{"compound": "WAl5(10-11) slab", "space_group": "#182", "system": "outer planes as cut: W/Al/Al/Al at depths of 0.0/0.3/0.6/1.0 Å", "method": "r²SCAN+rVV10//rev-vdW-DF2", "remark": "not checked against measurements", "surface energy (at mid-range chemical potentials) [J/m²]": 2.61}
{"compound": "Al(N(CH3)3) adsorbed on Al/Sc-terminated Al3Sc(111)", "method": "rev-vdW-DF2", "shortest bond from adsorbate Al to surface Al [Å]": 2.52, "Al-N bond length within the adsorbate [Å]": 2.08, "C-N bond length within the adsorbate [Å]": 1.48}
{"compound": "the aqueous cleavage of the Ta-O bond of TaO(OH)2-OTaO(OH)2 (a cluster model of Ta2O5) by HBr", "system": "3 further explicit waters, etchant at 1 mol/L, its parts already together, a path on which the metal first binds the new group", "method": "ωB97M-V/C-PCM//B3LYP-D4", "remark": "this method missed its lab check; includes the metal's uptake of water; the metal may hold too few waters; forms with a further bridge, which can be much lower, were left out", "Gibbs energy of the reactant complex relative to the separated reactants (25 °C) [kJ/mol]": -122.1, "Gibbs energy of the first transition state relative to the separated reactants (Ta-Br forms, 25 °C) [kJ/mol]": -76.7, "Gibbs energy of the intermediate relative to the separated reactants (with the bond whole and a new group other than water on the metal, 25 °C) [kJ/mol]": -120.4, "Gibbs energy of the second transition state relative to the separated reactants (Ta-O breaks, 25 °C) [kJ/mol]": -82.6, "Gibbs energy of the product complex relative to the separated reactants (25 °C) [kJ/mol]": -93.2}
{"compound": "gas-phase reaction SiCl2(NH2)2 → SiCl(NH2)2 + Cl", "method": "ωB97M(2)//PBE0-D3(BJ)", "bond dissociation enthalpy at 298 K [kJ/mol]": 484.8}